Calculated properties

Q: What does r²SCAN (VASP, relaxed, mesh: 1, repeats: 2x2x1, spin orbit: False) give for Ge migrating via a Si⁴⁺-O-Si⁴⁺ linkage (across linkage 28, Si-O-Si 136°) in an amorphous SiO2 network with one oxygen atom missing?
A: The formation energy with the atom's chemical potential taken in crystalline Si is 4.48 eV.

Task: estimate the HSE result for Si hopping along O-Si⁴⁺-O at a Si(110)/SiO2 interface, model D (around 28: Si-O-Si 158° and 135°).
Answer: formation energy with the atom's chemical potential taken in crystalline Si 4.59 eV, total-energy change for the migration step -0.900 eV and E_mig 0.81 eV

Q: What does HSE give for the As hop across Si-O-Si unit no. 1 (119°), along Si(IV)-O-Si(IV), in SiO2 glass (model A)?
A: The formation energy with the atom's chemical potential taken in crystalline Si is 3.38 eV.

Task: estimate the HSE06 (VASP, on relaxed structures, arrangements: 3, force limit: 0.04) result for phosphorus migrating through the Si⁰-Si³⁺-O linkage of a rough SiO2/Si(001) interface (entry 2, with Si-Si distance 2.27 Å and Si-O-Si bond angle 124°).
Answer: formation energy with the atom's chemical potential taken in crystalline Si 2.55 eV